Simulation summary

PBEsol+DMFT predicts that TiZrN2 in C2/m, #12 has a largest lasting moment of a d shell in the paramagnet of 0.145 μB, a largest instantaneous moment of a d shell of 1.451 μB and a mass enhancement of the quasiparticles of 1.194.